Calculated properties

Within RPBE, the Σ21 (541)[-111] symmetric tilt grain boundary in bcc W (remark: the same calculation in r2SCAN missed its lab check) is found to have an interfacial energy of the grain boundary of 2.290 J m⁻².
the Σ27 (115)[1-10] symmetric tilt grain boundary in fcc Cu was studied in r2SCAN (remark: this method missed its lab check; may depend on the cell's size), where its specific grain boundary energy equals 0.767 J m⁻² and its Vxs/A equals 0.10 Å.
the Σ21 (541)[-111] symmetric tilt grain boundary in rock-salt TiN was studied in r2SCAN (remark: not checked against measurements), where its interfacial energy of the grain boundary equals 2.400 J m⁻² and its boundary excess volume Vxs per unit area equals 0.48 Å.
Within RPBE, the asymmetric 45.0° grain boundary (4 -4 1)/(-1 -14 10) (Σ99) in fcc Ir (remark: not checked against measurements) is found to have a specific grain boundary energy of 1.77 J m⁻².
Within RPBE, the Σ3 (112)[1-10] symmetric tilt grain boundary in L12 Al3Sc (remark: not checked against measurements) is found to have an interfacial energy of the grain boundary of 0.765 J m⁻².
the Σ17 (410)[001] symmetric tilt grain boundary in diamond-cubic Si was studied in PBEsol (remark: not checked against measurements), where its interfacial energy of the grain boundary equals 0.564 J m⁻².
Within PBEsol, the Σ5 (210)[001] symmetric tilt grain boundary in rock-salt ZrN (remark: not checked against measurements) is found to have an interfacial energy of the grain boundary of 2.121 J m⁻².
the Σ77 (645)[11-2] symmetric tilt grain boundary in fcc Al was studied in r2SCAN (remark: this method missed its lab check), where its specific grain boundary energy equals 0.581 J m⁻² and its Vxs/A equals 0.34 Å.
Within PBEsol, the Σ15 (5-12)[11-2] symmetric tilt grain boundary in CsCl-type NiAl (remark: not checked against measurements) is found to have an interfacial energy of the grain boundary of 1.171 J m⁻².
Within PBEsol, the Σ11 (110)/(-7 -7 12)[1-10] asymmetric tilt grain boundary in bcc Mo (remark: the same calculation in r2SCAN missed its lab check) is found to have an interfacial energy of the grain boundary of 2.077 J m⁻².
the (32-51) twin boundary in WC-type WC was studied in PBEsol (remark: not checked against measurements; a lower structure may exist), where its interfacial energy of the grain boundary equals 4.293 J m⁻².
the asymmetric 46.4° grain boundary (12 -11 5)/(16 -3 -5) (Σ29) in fcc Rh was studied in RPBE (remark: not checked against measurements), where its specific grain boundary energy equals 1.41 J m⁻².
Within r2SCAN, the Σ3 (110)/(114)[1-10] asymmetric tilt grain boundary in bcc Nb (remark: this method missed its lab check) is found to have a specific grain boundary energy of 1.051 J m⁻² and a Vxs/A of 0.12 Å.
Within PBEsol, the Σ17 (530)[001] symmetric tilt grain boundary in rock-salt MgO (remark: not checked against measurements; a lower structure may exist) is found to have an interfacial energy of the grain boundary of 1.812 J m⁻².
the (114) symmetric tilt boundary with tilt axis [1-10] in C11b WSi2 was studied in r2SCAN (remark: not checked against measurements), where its specific grain boundary energy equals 2.038 J m⁻² and its Vxs/A equals 0.17 Å.
(33-61)[1-100] symmetric tilt grain boundary in hcp Ru was studied in PBEsol (remark: the same calculation in r2SCAN missed its lab check; may depend on the cell's size), where its interfacial energy of the grain boundary equals 1.784 J m⁻².
the asymmetric 71° grain boundary (0 0 1)/(-2 0 1) in δ-Ni2Si was studied in r2SCAN (remark: not checked against measurements), where its specific grain boundary energy equals 0.41 J m⁻².
the Σ5 (430)/(100)[001] asymmetric tilt grain boundary in CsCl-type RuAl was studied in PBEsol (remark: not checked against measurements; may depend on the cell's size), where its interfacial energy of the grain boundary equals 1.436 J m⁻².